| Compound | Space group | Case | lab value | Theory | Remark | Result |
|---|---|---|---|---|---|---|
| Ca and Hf co-doped wurtzite GaN (16.7% and 16.7% of cation sites, respectively) | - | (0001) film, equibiaxial strain 0%, one SQS realization, cell contents Ga32Ca8Hf8N48 | - | DFT-PBEsol | not checked against measurements | kt² 6.8 % |
| cyclo[CCHCH(O)CHCH]* → cyclo[CCCH(O)CHCH]* + H* on Ir(211) | - | - | - | RPBE//rev-vdW-DF2 | - | activation energy from the adsorbed reactant 1.01 eV |
| conversion of AlCl* + H* to Al* + HCl* over the ruthenium (0001) surface | - | - | - | optB88-vdW//rev-vdW-DF2 | the same calculation in rev-vdW-DF2 missed its lab check; no saddle was found on the path | energy barrier of the proposed pathway from the isolated adsorbed reactants 2.17 eV |
| amorphous Al2O3 on monolayer WSe2 | - | model's 68 O atoms bonded to three Al in the amorphous Al2O3 in a stack | - | PBEsol on HSE06+D3(BJ) geometries | atoms' shifts narrowly missed their lab check; one small model of the interface | mean initial-state O 1s core-level shift (CLS), referenced to the average BE inside the a-Al2O3 0.08 eV; min. initial-state O 1s CLS (vs. a-Al2O3 interior average) -1.05 eV; highest initial-state O 1s binding energy shift with respect to the average inside the a-Al2O3 1.23 eV |
| gas-phase reaction AlH(CH3)Cl → AlHCl + CH3 | - | - | - | a collision-limit estimate on CCSD(T)//PBE0-D3(BJ) with Lindemann falloff | not checked against measurements | log10 of the upper limit to the rate constant in s⁻¹ at 300 °C in 100 Pa of N2 -14.4 |
| interstitial O at the coincidence interface of B20 CoSi(001) with Ti-terminated TiN(111) | - | one impurity atom per 1.15 nm², near-coincidence match of 6:15 surface cells, in-plane rotation 0°, misfit accommodated by straining TiN 1.5% and -2.4% | - | DFT-r2SCAN | this method missed its lab check; an idealized interface, with no sites tried inside the TiN; may not be fully relaxed; the host has moments that may be an artifact; the interface was relaxed in a higher electronic state; the conductor would break within itself first | Rice-Wang strengthening energy per solute atom (positive = strengthening, negative = embrittling), solute remaining on the TiN surface -2.70 eV; change in work of separation per unit area, solute on the TiN fracture surface -0.38 J/m^2 |
| the gas-phase ligand exchange TiBr4 + Al(N(CH3)2)3 → Ti(N(CH3)2)Br3 + Al(N(CH3)2)2Br | - | - | - | collision theory for hard spheres 5 Å across | not checked against measurements; no saddle was found, and the real rate may be far lower | upper bound on log10(k∞/cm³ molecule⁻¹ s⁻¹) at 100 °C -9.7; upper bound on log10(k∞/cm³ molecule⁻¹ s⁻¹) at 200 °C -9.6; upper bound on log10(k∞/cm³ molecule⁻¹ s⁻¹) at 300 °C -9.6; upper bound on log10(k∞/cm³ molecule⁻¹ s⁻¹) at 400 °C -9.6 |
| amorphous HfO2 surface bearing 6.7 OH groups per nm² | - | reaction MoO2Br2 → MoO2Br* + Br*, 1.19 nm² supercell | - | r²SCAN+rVV10 | one patch of a glass that a learned potential made; other bonds change too | length of the new Mo-O bond in the product 1.80 Å; length of the new Br-Hf bond in the product 2.97 Å |
| Hf substituting for one Sc atom at a depth of 0.2 Å in Al/Sc-terminated Al3Sc(111) | - | - | - | rev-vdW-DF2 | - | Hf z-coordinate relative to the top atoms of the clean slab (positive towards vacuum) -0.35 Å; displacement Δr of Hf from its nominal lattice site 0.11 Å; distance from the hafnium atom to its nearest aluminum neighbor 2.78 Å; partial charge on Hf from Bader analysis 0.68 e; maximum host-atom displacement Δr_max 0.03 Å |
| alpha-quartz SiO2 | - | Mg_Si-Va_O associate, global-minimum configuration found for each charge state | - | DFT-r2SCAN | the supercell may bias an open shell's anisotropy; not checked against measurements | dΔE_f/dε for (001) in-plane biaxial strain (positive in tension), q = -1, εF = 0 at the VBM -92 meV/%; dE_f/dε for uniaxial stress ∥ [100] (ε > 0 in tension, q = -1, EF = E_VBM, min. over orientations) -66 meV/%; maximum strain derivative of the defect formation energy over orientations, uniaxial tension along [100], charge state -1, Fermi level at the VBM 1 meV/% |
| otherwise H-covered Si(110) | - | reaction SiHCl3(g) → SiHCl2* + Cl* (dissociative adsorption) at two bonded surface atoms (bare Ge and bare Ge), 1.25 nm² cell | - | transition-state theory on HSE06-D3(BJ)//r²SCAN+rVV10 with a CCSD(T) cluster correction | r2SCAN+rVV10 missed its lab check on barriers | log₁₀ of the rate of crossing the barrier from the gas, per free site, in s⁻¹, at p = 1 Torr and T = 400 °C -0.3; log₁₀ of the rate of crossing the barrier from the gas, per free site, in s⁻¹, at p = 1 Torr and T = 600 °C 0.0; log₁₀ of the rate of crossing the barrier from the gas, per free site, in s⁻¹, at p = 1 Torr and T = 800 °C 0.3; log₁₀ of the rate of crossing the barrier from the gas, per free site, in s⁻¹, at p = 1 Torr and T = 1000 °C 0.5; common logarithm of the rate constant in s⁻¹ for the adsorbed reactant to cross the barrier at 400 °C 7.8; common logarithm of the rate constant in s⁻¹ for the adsorbed reactant to cross the barrier at 600 °C 8.7 |
| formation of [Au(CH3N5)(OH)(H2O)2]²⁺ from [Au(H2O)4]³⁺ and CH2N5⁻ in aqueous solution with release of H2O | - | ligand, in any protonation state: 5-aminotetrazolate | - | LC-ωPBE-D3(BJ)/SMD//B3LYP-D4 with no outer waters | the same calculation in ωB97M-V/SMD missed its lab check; the method's mean absolute error on like measurements is 8.8 log units | binding constant expressed as log10 K at 25 °C 40.8 |
| baddeleyite (ZrO2) | - | Ge_Zr-O_i associate, global-minimum configuration found for each charge state | - | DD-r²SCAN | the supercell may bias an open shell's anisotropy; not checked against measurements | lowest principal elastic dipole moment at charge +1 and EF = Ev (positive sign: defect expands the lattice) -6.6 eV; intermediate principal value of the elastic dipole tensor (positive = expansive) for charge state +1, Fermi level at the VBM 1.6 eV; largest elastic dipole eigenvalue at charge +1, Fermi energy at the valence-band maximum (positive if the lattice expands) 11.2 eV |
| the reaction SiCl3OC(CH3)(CHC(CH3)(O))* → acac* + SiCl3* on Si-terminated CoSi2(111) | - | acac: acetylacetonate | - | harmonic transition-state theory on r²SCAN+rVV10//rev-vdW-DF2 | the same calculation in rev-vdW-DF2 missed its lab check on barriers; DFT didn't follow the whole path | 300 °C reverse rate constant per site at unit coverages, log10(k/s⁻¹) -6.8; common logarithm of the reaction probability per molecule striking the surface from the gas at 300 °C -7.7 |
| Mo(210) | Im-3m, No. 229 | unreconstructed (110) vicinal | Mo (bcc, Im-3m): work function = 4.27 eV | RPBE on rescaled PBEsol geometries | not checked against measurements | workfunction 3.92 eV |
| gas-phase DI process e⁻ + SiH(OH)3 → 2e⁻ + SiH(OH)2⁺ + OH | - | - | - | CCSD(T)//ωB97X-D3(BJ) | not checked against measurements | Eth (thermochemical, 0 K) 12.66 eV |
| B2 NiAl | Pm-3m | Co on Al's site | - | DFT-PBEsol | not checked against measurements | relaxation volume -2.9 Å³; local magnetic moment on the solute atom 1.2 Bohr magnetons; total magnetization change on defect formation 1.5 Bohr magnetons; dE_f/dε for biaxial strain in the (001) plane, tension positive 22 meV/%; formation energy change per unit tensile strain under [100] uniaxial stress 7 meV/% |
| CH2 on Al/Rh-terminated RhAl(110) | - | - | - | r²SCAN+rVV10//rev-vdW-DF2 | the same calculation in rev-vdW-DF2 missed its lab check | formation energy w.r.t. CH4(g) + H2(g) 1.34 eV |
| β-Si3N4 | P63/m, No. 176 | Ga_Si defect, -1 charge state, 1 × 10²⁰ defects per cm³, excluding scattering by free carriers, isotropic average | - | PBEsol (partly with r²SCAN force constants) + T-matrix and Boltzmann transport | the same calculation in r2SCAN missed its lab check on dopants that give free carriers; the defect's scattering is probably a little low; this method makes the pure crystal's conductivity far too high | LTC at 300 K with a 20 nm boundary MFP 16.7 W/(m K); LTC at 300 K with a 100 nm boundary MFP 31.1 W/(m K); LTC at 300 K with a 1000 nm boundary MFP 52.4 W/(m K) |
| a-InGaZnO4 (cooling rate 3 K/ps) | - | Ga atom (bonded to 4 O; 3.87 Å from the defect) at interstitial H (charge -1; as a hydroxyl; nearest metals Zn at 2.3 Å, Ga at 2.3 Å, In at 2.5 Å, Ga at 2.8 Å and In at 2.8 Å) | - | HSE06 on r²SCAN geometries | such values missed their lab check; a learned potential made the glass; it may ionize in a larger cell; metals trap two of the electrons, and in HSE06 such forms are almost never as stable as charge +1; the sign means little, as η is near 1 | ⁷¹Ga quadrupolar coupling constant C_Q 9.6 MHz |
| ordered Hf0.5Zr0.5O2 | Pc, No. 7 | Mg_Hf-H_i associate, polar orthorhombic phase, Hf and Zr in alternate (001) planes, charge -1, C1 symmetry, local vibrational mode: the highest of 2, mainly a stretch of O-H | - | DFT-r2SCAN | - | harmonic frequency shift on replacing the defect's hydrogen with deuterium -993.1 cm^-1; H/D wavenumber ratio in the harmonic approximation on deuteration of the defect 1.375; change in harmonic vibrational frequency on ¹⁸O labelling of one ¹⁶O lying 0.97 Å from the H of the defect -11.3 cm^-1 |
| O vacancy in the interfacial region of orthorhombic Hf0.5Zr0.5O2(100) on amorphous SiO2 | - | 0.3 Å into the orthorhombic Hf0.5Zr0.5O2 from interface 2, at a site bonded to 1 Hf + 1 Si + 1 Zr | - | DFT-HSE06 | one site in one model; a metastable level; the defect moves or rebonds away from this site; this method missed its lab check; includes rebonding | vertical level above valence band of orthorhombic Hf0.5Zr0.5O2 (charge +1 to +2) 2.81 eV; reorganisation energy released in charge state +2 after vertical charge transition from +1 1.62 eV; 1D configuration coordinate offset ΔQ, charge states +2/+1 7.4 amu^½ Å |
| gaseous LaCl3(C2H4) | - | name: trichloro(ethylene)lanthanum | - | ωB97M-V without VV10//ωB97X-D3(BJ) | not checked against measurements | rotationally averaged electronic polarisability in the static limit 16.7 Å³ |
| wurtzite AlN doped with Sc (41.7% of all cation sites), with the dopants filling adjacent c-planes in sequence | - | fully relaxed Al28Sc20N48 supercell, single-domain | - | DFT-PBEsol | - | d33 16.9 pm/V; d31 -6.8 pm/V; d15 -4.7 pm/V; thin-film piezoelectric coefficient d33,f along c, substrate-clamped 8.69 pm/V |
| polar orthorhombic (Pca21) Hf0.5Zr0.5O2 with Ga on 6.25% of the cation sites and compensating vacancies on 1.56% of the O sites | - | (001) film, equibiaxial strain 0%, one SQS realization, cell contents Hf15Zr15Ga2O63 | - | r²SCAN+rVV10 | - | theoretical density 8.082 g cm⁻³; effective polar vibrational mode frequency 292 cm^-1 |
| amorphous multicomponent oxide with In, Ga and Zn cations in a mole ratio of 1:3:2 | - | O atom (neighbours Ga at 1.83 Å (which has 4 O), Ga at 1.84 Å (4 O), Zn at 2.08 Å (5 O); 2.86 Å from the defect) at an O vacancy holding one H (charge -1; as H on metal; the missing O was bonded to 1 In and 2 Ga; nearest metals Ga at 1.8 Å, Ga at 2.0 Å, Ga at 2.8 Å, In at 3.0 Å and Zn at 3.3 Å) | - | r²SCAN ΔSCF | not checked against measurements; a learned potential made the glass; metals trap two of the electrons, and in HSE06 such forms are almost never as stable as charge +1; includes a lasting rearrangement of the glass; without the cell's charged background, about 0.2 eV higher per unit of positive charge | O 1s core-level binding energy shift relative to the O average in the defect-free film -0.49 eV |
| oxygen-deficient antipolar Pbca HfO2 with cation fractions of 3.12% Al and 3.12% Sc compensated by vacancies at 1.56% of the oxygen positions | - | zero pressure, one Hf30AlScO63 SQS | - | HSE06 on r²SCAN+rVV10 geometries | not checked against measurements | calculated bandgap energy (counting any defect levels) 5.47 eV |
| amorphous Ga2O3 | - | O atom (of a hydroxyl; neighbours Ga at 1.90 Å (which has 4 O), Ga at 2.15 Å (5 O); H at 0.970 Å; 0.97 Å from the defect) at interstitial H (charge +1; as a hydroxyl; nearest metals Ga at 2.4 Å, Ga at 2.6 Å, Ga at 2.6 Å, Ga at 3.1 Å and Ga at 3.4 Å), 1 eV broadening, energy scale calibrated to ZnO's measured peak | - | r²SCAN with half a core hole | not checked against measurements; a learned potential made the glass; includes a lasting rearrangement of the glass | O K-edge absorption cross section at the 1st of 2 peaks 1.63 Mb; cross section at the 2nd of 2 maxima in the O K-edge NEXAFS 1.36 Mb |
| TaN | P-6m2, No. 187 | O at a vacancy trap on the N sublattice, O coordinated by 6 Ta and 8 N, vacancy formation energy included, O referenced to O2 gas and removed N to elemental N | - | r²SCAN+rVV10 on rescaled r²SCAN geometries | not checked against measurements | solution energy without ZPE correction -0.67 eV; heat of solution with the ZPE correction calculated in r2SCAN -0.64 eV |
| single Rh atom on freestanding pristine monolayer TiS2 in the 1T phase | - | at the highest point of the minimum-energy path through the sheet | - | r²SCAN+rVV10 | - | distance from the sheet's mid-plane 0.26 Å; net atomic charge of Rh from Bader analysis 0.02 e; local magnetic moment on the Rh atom from Hirshfeld partitioning 0.32 Bohr magnetons; spin moment of the whole cell (N↑ − N↓) 0.99 Bohr magnetons; shortest rhodium–sulfur distance 2.31 Å; shortest rhodium–titanium distance 2.38 Å |
| Ta(NtBu)(NMe2)3 adsorbed on bare Cu(111) | - | undissociated, 0.67 molecules/nm² | - | r²SCAN+rVV10 | - | sum of the net atomic Bader charges over the adsorbate 0.03 e; change in work function on adsorption (ΔΦ) -1.20 eV |
| amorphous multicomponent oxide with In, Ga and Zn cations in a mole ratio of 3:1:2 | - | O atom (bonded to 3 In and 1 Zn at 2.01 to 2.34 Å), quenched structure 7, no defects | - | DFT-r2SCAN | such values missed their lab check; a learned potential made the glass | C_Q(¹⁷O) 4.30 MHz; asymmetry parameter η of the electric field gradient tensor 0.39 |